First-principles data

[r²SCAN+rVV10] CaScSb (P4/nmm) (remark: the magnetic order is undecided): largest atomic moment = 0.42 μB, magnetisation = 0.00 T, size of the spin polarisation at Fermi level = 0.00 %, lead of parallel spins over the best other order = -1.7 meV per magnetic atom
[the RPA on formation and cohesion (on r²SCAN's orbitals)] L21 Co2MnTi: cohesive energy by the RPA = 4.13 eV per atom
[DFT-r2SCAN] tetragonal B4Mo4Si (P-4m2): formation energy = -0.41 eV/atom
[DFT-r2SCAN] hexagonal vanadium(III) nitride (P63/mmc), (10-13)-oriented surface: surface energy = 2.73 J/m2
[DFT-r2SCAN] LiTb4Ni (P4/mcc), (100) surface, another cut: work function = 3.01 eV
[HSE06+D3] triclinic As2Cs8Se9 (P-1): calculated least direct gap = 2.23 eV, calculated band gap with spin-orbit coupling = 2.19 eV, density = 4.55 g/cm³, energy above competing phases = 35 meV/atom
[DD-r²SCANH] orthorhombic BeSiN2 (Pna21): calculated band gap = 7.54 eV
[DFT-HSE06] Sr2BiI (R-3m): calculated band gap = 1.56 eV
[rev-vdW-DF2] trigonal In2SSe (P3m1): density = 4.32 g/cm³, energy above competing phases = 113 meV/atom
[DFT-r2SCAN] monoclinic AgCs10Cu4Nb4SbTe20 (C2): shear modulus = 5 GPa, Young's modulus = 13 GPa
[r²SCAN+rVV10, against HSE06's band edges] monoclinic Be2HgS5Zn2 (P2/c), P incorporated on the S sublattice (P(S)): defect's deepest level, from the nearer band edge = 1.21 eV, defect's donor level, below the conduction-band bottom = 1.88 eV, defect's acceptor level, above the valence-band top = 1.21 eV, defect's classical barrier to capture = 0.85 eV, peak energy of the acceptor's emission = 1.30 eV
[DFT-r2SCAN] triclinic AsCs8O35SiTaTi10Zr4 (P1): bulk modulus = 51 GPa